At the HISS level, PdSnS(0 1 0) (Pca21) (12.2 Å slab) (remark: doubtful: the k-points may have missed a band edge, or a crossing of bands) shows an E_vac − E_CBM of 3.83 eV.
At the DFT-r2SCAN level, BaInSnH (P3m1) shows an atomic volume of 26.8 Å^3/atom.
At the SG4 level, Sc4Rh2CuZn(10-10) (R-3m) (5.3 Å slab) shows a DOS within ~0.2 eV of EF of 0.906 states/eV per atom.
At the HISS level, the Cd(Ga) defect (site 1 of 5) in ZnIn4Ga5 (P1) (site fraction 1/15) shows a DOS within ~0.4 eV of EF of 0.333 states/eV per atom.
At the DFT-PBEsol level, Ce4S5O3 (P-43m) shows a formation energy of -2.08 eV atom⁻¹.
At the DFT-HSE06 level, Ta6VRu (I4/mmm) shows a DOS within ~0.4 eV of EF of 0.783 states/eV per atom.
According to HSE06+D3(BJ), Ta2WS5Se (Cm) has a DOS within ~0.4 eV of EF of 0.419 states/eV per atom.
According to rVV10, ordered InTe0.125S0.25Se0.625 (P3m1) has a calculated highest occupied to lowest unoccupied eigenvalue gap of 0.056 eV.
According to TM, a neutral Al interstitial in In6AlSb7 (Imm2) (28-atom cell) has a calculated highest occupied to lowest unoccupied eigenvalue gap of 0.000 eV.
At the PET-OMAD-S (machine-learned potential) level, ordered Mg0.5Cd0.25Hg0.25Se (I-4) shows an atomic volume of 27.3 Å^3/atom.
At the optB86b-vdW level, In3Sn (Pm-3m) (remark: doubtful) shows a DOS within ~0.4 eV of EF of 0.544 states/eV per atom.
According to BEEF-vdW, ordered IrIn0.2Ga0.8 (P4/mmm) has a DOS within ~0.2 eV of EF of 0.278 states/eV per atom.
According to DD-r2SCANH, spinel cadmium aluminate has a calculated bandgap energy of 5.75 eV.
At the DFT-r2SCAN level, a sheet of SbSeCl (P3m1) (3 layers) (remark: doubtful: the gap is so narrow that the bands may be crossed or inverted) shows a calculated bandgap energy of 0.05 eV.
At the DFT-r2SCAN level, the Hf(Zr) defect (14-fold site) in Zr9Mo4O3 (P63/mmc) (site fraction 1/18) shows a lattice constant a of 8.650 Å, a c of 8.479 Å, a mean dopant–neighbour distance over the 2 closest atoms of 2.209 Å and a volumetric strain based on volume per atom of -0.209 %.
At the DFT-PBEsol level, the Ir(Hf) defect in hexagonal hafnium diboride (site fraction 1/8) shows a substitutional energy of 5.13 eV.